Calculated properties

Task: estimate the one-shot HSE06 on r²SCAN+rVV10 orbitals and geometries result for a free-standing (111) film of 5 cation layers cut from polar orthorhombic (Pca21) Hf0.5Zr0.5O2 (polar axis c, Hf and Zr in alternate planes, with 4 HF taken up on each face per 45 Å² cell) (remark: not checked against measurements; some molecules are loosely bound and turn easily; sensitive to the arrangement of H; the k-mesh can miss a band edge).
Answer: ionization potential E_vac − E_VBM at the positively polarized surface 6.68 eV and χ (P⁺ surface) 1.72 eV